First-principles data

| formula | case | functional | remark | highest occupied energy level vs. that of the polar Pca2_1 polymorph, aligned on the anions [eV] | CBM position referenced to the CBM of the polar Pca21 phase, using anion alignment [eV] |
|---|---|---|---|---|---|
| non-polar orthorhombic (Pbcn) Hf0.5Zr0.5O2 with N on 1.56% of the anion sites and F on 1.56% of the anion sites | stress-free, one quasi-random Hf16Zr16O62NF cell | HSE06 on r2SCAN+rVV10 geometries | not checked against measurements | 0.09 | 0.18 |
| antipolar o-ZrO2 (Pbca) with 3.12% of cation sites occupied by Ba and 6.25% by Ta | stress-free, one quasi-random Zr29Ta2BaO64 cell | HSE06 on r2SCAN+rVV10 geometries | not checked against measurements | 0.08 | -0.11 |
| antipolar orthorhombic (Pbca) ZrO2 with Ba on 3.12% of the cation sites and Mo on 3.12% of the cation sites | stress-free, one quasi-random Zr30BaMoO64 cell | HSE06 on r2SCAN+rVV10 geometries | not checked against measurements | 0.12 | -0.05 |